Computed values

formula & symmetry & system & method & remark & result \\
\hline
rhombohedral CaMgGe$_2$Si$_2$ & R3m & - & GGA-PBEsol & - & mean density of states in a window of roughly ±0.2 eV centred on E$_F$ 0.210 states/eV per atom; G$_{VRH}$ 36.50 GPa; Young's modulus (Voigt–Reuss–Hill average) 91.34 GPa; elastic modulus C$_{11}$ 123.0 GPa; elastic modulus C$_{12}$ 46.40 GPa; elastic modulus C$_{13}$ 32.40 GPa \\
orthorhombic WSnTe$_4$ & Imma & - & r²SCAN+rVV10 & doubtful: it includes the strain energy of another functional's geometry & E$_{form}$ 0.00 eV atom⁻¹ \\
InP & - & neutral In antisite on the P site (InP), In-rich case, periodic cell with 32 atoms & MACE-MPA-0 (machine-learned potential) & - & defect formation enthalpy ΔH$_f$ 1.25 eV \\
monoclinic Zn$_4$CdHgS$_6$ & Pm & - & GGA-PBEsol & - & E$_{form}$ -0.66 eV atom⁻¹ \\